First-principles data

With DFT-r2SCAN, we obtain for the 11 non-hydroxyl O atoms (those within 4 Å of the defect) at interstitial H (charge +1; as a hydroxyl; nearest metals In at 2.4 Å, In at 2.6 Å, Ga at 2.9 Å, In at 3.0 Å and Ga at 3.1 Å) in amorphous InGaZnO4 (remark: not checked against measurements; a learned potential made the glass; without the cell's charged background, about 0.2 eV higher per unit of positive charge) a mean initial-state ΔEB(O 1s) relative to the same atoms with no defect of 0.15 eV.